DFT results

According to HSE06 hybrid DFT, a neutral vacancy on the Cd sublattice (V_Cd) in CdHg₂S₃ [I4̄m2] (relative to the pure elements, supercell of 30 atoms) (remark: doubtful: it includes the strain energy of another functional's geometry) has a formation energy of 4.73 eV.

At the HSE06 hybrid DFT level, the neutral Ca self-interstitial (Caᵢ) in CaPt₃B [P3̄1m] (relative to the pure elements, supercell of 30 atoms) (remark: doubtful: it includes the strain energy of another functional's geometry) shows a formation energy of 4.31 eV.

At the r2SCAN meta-GGA level, a neutral Zr interstitial in Zr2C [P-3m1] (27-atom cell, C-rich) shows a formation energy of 6.19 eV.

At the r2SCAN meta-GGA level, a neutral vacancy on the Cu sublattice (V_Cu) in Zr₂CuS₄ [I4₁/amd] (relative to the pure elements, supercell of 28 atoms) shows a formation energy of 0.01 eV.

According to DFT-LDA, a neutral Mo-on-W antisite (8-fold site) in Ta2W3Mo2 [C2/m] (28-atom cell, from the pure elements) (remark: doubtful: it includes the strain energy of another functional's geometry) has a formation energy of -0.03 eV.

According to HSE06 hybrid DFT, a neutral O vacancy (next to 3 Fe and 1 Zn) in MnZnFe4O8 [F-43m] (28-atom cell, from the pure elements) (remark: doubtful: it includes the strain energy of another functional's geometry) has a formation energy of 4.25 eV.

According to SevenNet-0 (machine-learned potential), a neutral vacancy on the H sublattice (V_H) (site 2 of 2) in H₂CuSeO₅ [P1̄] (relative to the pure elements, supercell of 36 atoms) has a formation energy of 2.29 eV.

According to r2SCAN meta-GGA, a neutral vacancy on the Rh sublattice (V_Rh) in SrRh₄Si₃ [P4/mmm] (relative to the pure elements, supercell of 32 atoms) has a formation energy of 2.70 eV.